Q: What does B3LYP-D4/C-PCM give for the first intermediate in the aqueous cleavage of the Si-O bond of SiF3-OSiH3 (a cluster model of SiO2) by HF with H3PO4 (3 further explicit waters, etchant at 1 mol/L, its parts already together, associative path; at this point: adduct)?
A: The Si–O distance to the leaving group is 1.664 Å.

Task: estimate the B3LYP-D4/C-PCM result for Int2 (Si(OSiH3)(OH)2-OSiH3 + HF, Si–O cleavage, SiO2 cluster model, aq.) (4 further explicit waters, etchant at 1 mol/L, associative path; at this point: adduct).
Answer: Si–O distance to the leaving group 1.653 Å, length of the new Si-F bond 1.692 Å and angle θ between the newly formed bond and the bond to the leaving group (LG) 94 deg